DFT results

Crystal  Space group  Case  Method  Remark  Log10 of the permeability in atoms/(m s) (100 °C)  Log10 of the permeability in atoms/(m s) (400 °C)  Log10 of the permeability in atoms/(m s) (800 °C)
cobalt (Co)  P6$_3$/mmc, No. 194  He diffusing interstitially, ferromagnetic, in the fastest direction, along [001], under 1 bar of He, as if the solution stayed dilute and no compound formed  PBEsol + harmonic transition-state theory on rescaled RPBE geometries and vibrations  not checked against measurements; rough, as the barrier is comparable to kT  -47.3  -19.0  -5.8